## Pd₂Si (space group P6̄2m), Pt solute, rich limits set by the pure elements or spontaneous vacancies, ignoring other compounds
DFT-r2SCAN results
remark: this method missed its lab check
equilibrium activation energy for diffusion by the Pd vacancy mechanism, relative to its most stable site (Pd-rich limit): 2.70 eV
activation energy for Pd-vacancy-mediated diffusion at equilibrium under Si-rich conditions, referenced to the most stable site: 1.51 eV